Computed values

harmonic transition-state theory on r²SCAN+rVV10//rev-vdW-DF2 predicts that SiH₄* dissociation to SiH₃* + H* on Cl/Mo(110) with 8.9 Cl atoms/nm² (1.12 nm² cell) (remark: the same calculation in rev-vdW-DF2 missed its lab check on clean surfaces' barriers; the layer rearranges into a higher form than its reference, and a lower one may exist; the barrier may be far too high, as the top wasn't joined to the reactant; getting through the layer probably has a higher barrier; no saddle, as the path falls straight to the products) has a log10 of the reverse rate constant in s⁻¹ at 300 °C, per site at unit coverages of 10.4 and a common logarithm of the reaction probability per surface collision from the gas phase at 300 °C, layer blocking not included of -3.4. harmonic transition-state theory on optB88-vdW//rev-vdW-DF2 predicts that the reaction Ru(dmbd)(CO)3* + O* → Ru(CH3C(CH)C(CH2)CH3)(CO)3* + OH* on Ru(0001) (dmbd: 2,3-dimethylbutadiene) (remark: the same calculation in rev-vdW-DF2 missed its lab check on barriers) has a log10 of the reverse rate constant in s⁻¹ at 300 °C, per site at unit coverages of -0.6. harmonic transition-state theory on r²SCAN+rVV10//rev-vdW-DF2 predicts that the reaction Mo(N(CH3)2)4* → Mo(N(CH3)2)3* + N(CH3)2* on Si-terminated tetragonal MoSi2(112) precovered with 15.7 Si per nm² (1.65 nm² cell) (remark: the same calculation in rev-vdW-DF2 missed its lab check on clean surfaces' barriers; the surface itself rearranges; an adsorbed state may be short-lived; the layer rearranges into a lower form than its reference; the barrier may be too high, as the path starts above the reactants' lowest state; the search may have missed a lower arrangement of the layer; the layer is metastable) has a log10 of the reverse rate constant in s⁻¹ at 300 °C, per site at unit coverages of -5.8.